First-principles data

Nb6PtGa (space group Pm-3, no. 200), on the lattice of Mo6PtGa
functional: HSE
mean density of states in a window of roughly ±0.2 eV centred on EF: 1.041 states/eV per atom

Rh2Ni2Mg3In (space group Fmmm, no. 69)
functional: r²SCAN
mean density of states in a window of roughly ±0.2 eV centred on EF: 0.221 states/eV per atom

Sc2PBi (space group P63/mmc), at 1 GPa
functional: LDA
mean density of states in a window of roughly ±0.2 eV centred on EF: 0.538 states/eV per atom

damiaoite (PtIn2), +3% shear strain between [110] and [001]
functional: HSEsol
mean density of states in a window of roughly ±0.2 eV centred on EF: 0.323 states/eV per atom
Fermi-surface average of vF: 13.34 10⁵ m/s
E(ε) − E(0): 2.812 meV per atom
shear stress σs: 1.410 GPa

HfZrN2 (space group I41/amd, no. 141)
functional: LDA+SOC
mean density of states in a window of roughly ±0.2 eV centred on EF: 0.306 states/eV per atom

Ta5Zr (space group Cmmm, no. 65), on the lattice of Ta5Nb
functional: r²SCAN+SOC
mean density of states in a window of roughly ±0.2 eV centred on EF: 1.409 states/eV per atom

HfIrRhSn (space group I-4m2, no. 119)
functional: SCAN+rVV10
mean density of states in a window of roughly ±0.2 eV centred on EF: 0.235 states/eV per atom
Fermi-surface average of vF: 2.811 10⁵ m/s

Ti3NbC2N2 (space group Cmmm, no. 65)
functional: optB88-vdW
mean density of states in a window of roughly ±0.2 eV centred on EF: 0.379 states/eV per atom

Ca2Zn3 (space group Immm, no. 71)
functional: r²SCAN+D4
mean density of states in a window of roughly ±0.2 eV centred on EF: 0.538 states/eV per atom

RuTi3CN (space group Amm2, no. 38), on the lattice of HfTi3CN
functional: vdW-DF
mean density of states in a window of roughly ±0.2 eV centred on EF: 0.669 states/eV per atom

TiCrNiAl (space group F-43m, no. 216)
functional: WC
mean density of states in a window of roughly ±0.2 eV centred on EF: 1.764 states/eV per atom
Fermi-surface average of vF: 1.324 10⁵ m/s
spin polarisation in the vicinity of the Fermi level: -64.77 %
largest atomic spin magnetic moment: 1.387 μB

PdAuIn2 (space group P4/mmm, no. 123)
functional: r²SCAN
mean density of states in a window of roughly ±0.2 eV centred on EF: 0.275 states/eV per atom
Fermi-surface average of vF: 10.38 10⁵ m/s
direction-averaged Drude plasma frequency: 7.216 eV
in-plane Drude plasma frequency: 7.398 eV
Drude plasma energy ħω_p along the c axis: 6.839 eV
direction-averaged ρλ: 11.80 10⁻¹⁶ Ω m²

HfZrCuZn (space group P4mm, no. 99), on the lattice of HfZrPdZn
functional: r²SCAN
mean density of states in a window of roughly ±0.2 eV centred on EF: 1.078 states/eV per atom
Fermi-surface average of vF: 2.146 10⁵ m/s
direction-averaged Drude plasma frequency: 3.416 eV
in-plane Drude plasma frequency: 3.543 eV
Drude plasma energy ħω_p along the c axis: 3.146 eV
direction-averaged ρλ: 12.64 10⁻¹⁶ Ω m²

Ta2ZrWC3 (space group R3m, no. 160), on the lattice of Ta2NbWC3
functional: SCAN
mean density of states in a window of roughly ±0.2 eV centred on EF: 0.387 states/eV per atom

WTiMoS6 (space group P3m1, no. 156)
functional: r²SCAN+D3(BJ)
mean density of states in a window of roughly ±0.2 eV centred on EF: 0.184 states/eV per atom

Ti6ZnAl (space group Pm-3, no. 200)
functional: GGA-PBEsol
mean density of states in a window of roughly ±0.2 eV centred on EF: 0.915 states/eV per atom
modulus of rigidity (Hill average): 68.52 GPa
modulus of elasticity (Hill average): 172.8 GPa
stiffness matrix element C11: 229.5 GPa
stiffness matrix element C12: 65.79 GPa
stiffness matrix element C44: 60.84 GPa

Si5C (space group P3m1), on the lattice of Ge5C
functional: WC
mean density of states in a window of roughly ±0.2 eV centred on EF: 0.064 states/eV per atom

Nd2AuZnSi2 (space group P-6m2, no. 187)
functional: HSEsol
mean density of states in a window of roughly ±0.2 eV centred on EF: 1.055 states/eV per atom
spin polarisation in the vicinity of the Fermi level: 92.35 %
largest atomic spin magnetic moment: 3.520 μB

Sr4PtAu (space group P4/mmm, no. 123)
functional: rev-vdW-DF2
mean density of states in a window of roughly ±0.2 eV centred on EF: 0.612 states/eV per atom

V3Fe (space group Pm-3n, no. 223), -0.75% biaxial strain in the (001) plane
functional: r²SCAN
mean density of states in a window of roughly ±0.2 eV centred on EF: 0.752 states/eV per atom
E(ε) − E(0): 2.092 meV per atom
⟨σ∥⟩ (tension positive): -3.730 GPa

Lu3AsS2 (space group P-3m1, no. 164)
functional: HSE
mean density of states in a window of roughly ±0.2 eV centred on EF: 0.283 states/eV per atom

ZrHfRu (space group I4mm, no. 107)
functional: SOGGA
mean density of states in a window of roughly ±0.2 eV centred on EF: 0.956 states/eV per atom
Fermi-surface average of vF: 3.243 10⁵ m/s

ScAgZnAl (space group F-43m, no. 216), +3% biaxial strain in the (001) plane
functional: r²SCAN
remark: doubtful: the average over energy may be far from the value at the Fermi level itself, and can even change the other way
mean density of states in a window of roughly ±0.2 eV centred on EF: 0.306 states/eV per atom

TaW5 (space group Cmmm)
functional: GGA-PBEsol
mean density of states in a window of roughly ±0.2 eV centred on EF: 0.378 states/eV per atom

Pd4CuAl3 (space group P4/mmm, no. 123)
functional: MS1
mean density of states in a window of roughly ±0.2 eV centred on EF: 0.353 states/eV per atom

CaLaAgGa (space group F-43m, no. 216)
functional: WC
mean density of states in a window of roughly ±0.2 eV centred on EF: 0.690 states/eV per atom
Fermi-surface average of vF: 4.357 10⁵ m/s

IrAl5 (space group Pmmm, no. 47), +2.4% biaxial strain in the (010) plane, other dimensions held
functional: HISS
mean density of states in a window of roughly ±0.2 eV centred on EF: 0.302 states/eV per atom
E(ε) − E(0): 15.08 meV per atom
⟨σ∥⟩ (tension positive): 6.482 GPa

Sc3Bi2Se (space group Immm)
functional: AM05
mean density of states in a window of roughly ±0.2 eV centred on EF: 0.422 states/eV per atom

LaAuZnP2 (space group P3m1, no. 156), on the lattice of LaAuZnAs2
functional: r²SCAN
mean density of states in a window of roughly ±0.2 eV centred on EF: 0.044 states/eV per atom

MoRu4Co (space group R3, no. 146)
functional: GGA-PBEsol
mean density of states in a window of roughly ±0.2 eV centred on EF: 1.188 states/eV per atom
modulus of rigidity (Hill average): 165.9 GPa
modulus of elasticity (Hill average): 424.6 GPa
stiffness matrix element C11: 537.4 GPa
stiffness matrix element C12: 218.5 GPa
stiffness matrix element C13: 198.4 GPa

Pt2In2B (space group Immm)
functional: r²SCAN+SOC
mean density of states in a window of roughly ±0.2 eV centred on EF: 0.297 states/eV per atom

Ti4GaSnN2 (space group P-6m2, no. 187), on the lattice of Zr4GaSnN2
functional: HSE
mean density of states in a window of roughly ±0.2 eV centred on EF: 0.502 states/eV per atom